Simulation summary

Compound	Space group	System	Functional	Remark	Average transverse strain [%]
IrCu	#187	-2.25% uniaxial strain along [1-100]	DFT-PBEsol	-	0.745
ZnS	#156	+2.4% uniaxial strain along [1-100]	DFT-r2SCAN	-	-0.679
WC-type MoP	-	+1.6% uniaxial strain along [0001]	DFT-PBEsol	-	-0.511
PbSi5C3Ge3	P3m1	+1.5% uniaxial strain along [1-100]	DFT-PBEsol	-	-0.332
YLuAl2O6	#164	+3.6% uniaxial strain along [0001]	DFT-r2SCAN	-	-1.298
Ba2TiSnO6	P4/mmm	+1% uniaxial strain along [001]	DFT-r2SCAN	-	-0.246
PbSiGe2	#156	-2.25% uniaxial strain along [0001]	DFT-r2SCAN	-	0.424
Li4TaCo3O8	#166	-4.5% uniaxial strain along [0001]	DFT-PBEsol	-	0.987
α-quartz SiO2	P3221	+1% uniaxial strain along [11-20]	DFT-PBEsol	-	-0.079
Mn3Fe3Ni4	#123	+2.4% uniaxial strain along [110]	DFT-PBEsol	doubtful	-0.813
Ba3HfTi2O9	#123	+1% uniaxial strain along [001]	DFT-PBE	-	-0.237
ZrSi3O8	P3	+1.6% uniaxial strain along [0001]	DFT-r2SCAN	-	-0.384
hexagonal CdTe	#186	-0.5% uniaxial strain along [1-100]	DFT-PBEsol	-	0.166
Ta2WCo9	R3m	-0.75% uniaxial strain along [11-20]	DFT-PBEsol	-	0.203
InGaPAs	#156	-3% uniaxial strain along [0001]	DFT-PBEsol	-	0.691
Sc2Ge2Te5	#164	-1.2% uniaxial strain along [0001]	rev-vdW-DF2	-	0.249
HfTiNbN3	P-3m1	+3% uniaxial strain along [0001]	DFT-r2SCAN	-	-1.002
GaAlAsSb	#156	-1.6% uniaxial strain along [0001]	DFT-PBE	-	0.287
Li2BiNbO6	#146	+1% uniaxial strain along [0001]	DFT-PBEsol	-	-0.289
TaNb2Ru9	#123	-0.8% uniaxial strain along [110]	DFT-PBE	-	0.225
PbTiO3	#160	-2% uniaxial strain along [0001]	DFT-PBEsol	-	0.370
W2MoCrN4	#164	-1% uniaxial strain along [0001]	DFT-r2SCAN	doubtful	0.235
ordered W0.8Mo0.2N	#187	-1% uniaxial strain along [0001]	DFT-r2SCAN	-	0.324
NbW2Mo3C6	#156	+1.5% uniaxial strain along [11-20]	DFT-r2SCAN	-	-0.374